Y2NiAlSi (space group Imm2); DFT (r2SCAN); Si 3p PDOS per atom integrated over occupied states: 3.1; occupied Si 3p band centre relative to EF: -2.98 eV
Zn₄AuLa (space group Cmcm); DFT (r2SCAN); Zn 3d PDOS per atom integrated over occupied states: 10; occupied Zn 3d band centre relative to EF: -7.34 eV
Sr3NiSn3 (space group C2/m); DFT (r2SCAN); Ni 3d PDOS per atom integrated over occupied states: 9.0; occupied Ni 3d band centre relative to EF: -1.42 eV; Sn 5s PDOS per atom integrated over occupied states: 1.6; occupied Sn 5s band centre relative to EF: -7.20 eV; Sn 5p PDOS per atom integrated over occupied states: 3.5; occupied Sn 5p band centre relative to EF: -1.90 eV
Pd4Au3In4 (space group Immm); DFT (r2SCAN); Pd 4d PDOS per atom integrated over occupied states: 9.4; occupied Pd 4d band centre relative to EF: -2.84 eV; Au 5d PDOS per atom integrated over occupied states: 9.6; occupied Au 5d band centre relative to EF: -4.80 eV; In 5s PDOS per atom integrated over occupied states: 1.2; occupied In 5s band centre relative to EF: -6.02 eV
C₇H₈O₃ (space group P2₁/c); r2SCAN+rVV10; C 2p PDOS per atom integrated over occupied states: 2.7; carbon 2p band centre (filled states only, valence band top at zero): -4.50 eV; H 1s PDOS per atom integrated over occupied states: 0.7; hydrogen 1s band centre (filled states only, valence band top at zero): -5.52 eV; O 2p PDOS per atom integrated over occupied states: 4.6; oxygen 2p band centre (filled states only, valence band top at zero): -3.87 eV
discandium trisulfide (space group P1̄); DFT (r2SCAN); Sc 3d PDOS per atom integrated over occupied states: 1.6; S 3p PDOS per atom integrated over occupied states: 4.8; sulfur 3p band centre (filled states only, valence band top at zero): -2.22 eV
PtLa₂Si₃ (space group Fmmm); DFT (r2SCAN); Si 3p PDOS per atom integrated over occupied states: 2.9; occupied Si 3p band centre relative to EF: -3.26 eV
BiMg₄SbN (space group Cmcm); DFT (r2SCAN); Sb 5p PDOS per atom integrated over occupied states: 4.6; occupied Sb 5p band centre relative to EF: -2.06 eV; N 2p PDOS per atom integrated over occupied states: 5.0; occupied N 2p band centre relative to EF: -3.08 eV
diantimony trisulfide (space group R3̄m); r2SCAN+rVV10; Sb 5s PDOS per atom integrated over occupied states: 1.9; antimony 5s band centre (filled states only, valence band top at zero): -8.43 eV; Sb 5p PDOS per atom integrated over occupied states: 2.3; S 3p PDOS per atom integrated over occupied states: 4.6; sulfur 3p band centre (filled states only, valence band top at zero): -3.23 eV
AlBiO₃ (space group Pcca); DFT (r2SCAN); O 2p PDOS per atom integrated over occupied states: 5.1; oxygen 2p band centre (filled states only, valence band top at zero): -2.82 eV
Y₂CaSb₂ (space group P4/mbm); r2SCAN+rVV10; Y 4d PDOS per atom integrated over occupied states: 2.2; occupied Y 4d band centre relative to EF: -2.17 eV; Sb 5s PDOS per atom integrated over occupied states: 1.6; occupied Sb 5s band centre relative to EF: -9.66 eV; Sb 5p PDOS per atom integrated over occupied states: 4.0; occupied Sb 5p band centre relative to EF: -2.86 eV
In₃Pd₂NiMg₃ (space group P6̄2m); DFT (r2SCAN); Ni 3d PDOS per atom integrated over occupied states: 9.0; occupied Ni 3d band centre relative to EF: -1.72 eV; Pd 4d PDOS per atom integrated over occupied states: 9.5; occupied Pd 4d band centre relative to EF: -3.08 eV; In 5s PDOS per atom integrated over occupied states: 1.4; occupied In 5s band centre relative to EF: -5.78 eV
CaBe2Ge2-type Ni₂NdAs₂; DFT (r2SCAN); Nd 5d PDOS per atom integrated over occupied states: 2.4; Ni 3d PDOS per atom integrated over occupied states: 8.9; occupied Ni 3d band centre relative to EF: -2.15 eV; As 4s PDOS per atom integrated over occupied states: 1.6; occupied As 4s band centre relative to EF: -11.90 eV; As 4p PDOS per atom integrated over occupied states: 3.7
AlAm2TaO6 (space group I4/m); DFT (r2SCAN); Ta 5d PDOS per atom integrated over occupied states: 2.5; tantalum 5d band centre (filled states only, valence band top at zero): -7.19 eV; O 2p PDOS per atom integrated over occupied states: 4.9; oxygen 2p band centre (filled states only, valence band top at zero): -6.17 eV
Ag₂Cu (space group P4/nmm); DFT (r2SCAN); Cu 3d PDOS per atom integrated over occupied states: 9.8; occupied Cu 3d band centre relative to EF: -2.78 eV; Ag 4d PDOS per atom integrated over occupied states: 9.9; occupied Ag 4d band centre relative to EF: -4.87 eV
Ga₄Au₃PdSr₂ (space group P4̄m2); DFT (r2SCAN); Pd 4d PDOS per atom integrated over occupied states: 9.4; occupied Pd 4d band centre relative to EF: -3.15 eV; Au 5d PDOS per atom integrated over occupied states: 9.6; occupied Au 5d band centre relative to EF: -5.17 eV; Ga 4s PDOS per atom integrated over occupied states: 1.4; occupied Ga 4s band centre relative to EF: -6.36 eV